First-principles data

At the HSE06 level, V₂CuO₆ (space group P1̄) (remark: relaxed again to a volume 8% larger than its try's) shows a maximum IR mode intensity calculated with HSE06 of 2847 km/mol per formula unit, a summed intensity of all IR-active modes per unit volume with the HSE06 hybrid functional of 84.02 km/mol per Å³, a HSE06 IR intensity ratio I_max/ΣI of 29 % and a HSE06 maximum zone-center phonon frequency without the non-analytical term correction of 1041 1/cm.